Simulation summary

MACE-MPA-0 (machine-learned potential) predicts that HfO6Pb2Ti in Fm-3m has a longitudinal sound velocity v_l (polycrystalline) of 5.019 km/s, an isotropic aggregate V_S of 2.151 km/s and a Debye temperature (elastic) of 304.5 K.
DFT (PBE) gives AlGaO6Sc2 in R3 (+2.4% biaxial strain in the (0001) plane) a hole conductivity effective mass (directional harmonic mean) of 0.984 mₑ, a strain-induced change in total energy of 14.50 meV/atom and an average in-plane normal stress (+ tensile, − compressive) of 9.322 GPa.
SevenNet-0 (machine-learned potential) gives a sheet of InGaSSe (-0.75% biaxial strain in its plane) a lowest Γ-point phonon frequency excluding acoustic modes (imaginary reported as negative) of 33.86 cm^-1.
DFT (PBEsol) predicts that GeHfO8SnZr in Pm (-1.5% uniaxial strain along [001]) has a cell volume per atom of 12 Å^3/atom.
DFT-LDA predicts that Hf3SiO8 in Immm has an average electron effective mass of 0.80 mₑ.
HSE06@PBE predicts that AgCsF2 in P4/mmm has a computed E_gap of 3.4 eV.
hybrid DFT (HSE06) gives Cd2MgS4Zn in Pmmm a computed E_g (direct) of 1.401 eV.
DFT (r2SCAN) predicts that Co6NbTi in P4/mmm (+1.5% biaxial strain in the (001) plane, other dimensions held) has an electronic DOS in a window of about ±0.2 eV centered on the Fermi energy of 0.841 states/eV per atom, a strain-induced change in total energy of 7.885 meV/atom and an average in-plane normal stress (+ tensile, − compressive) of 7.702 GPa.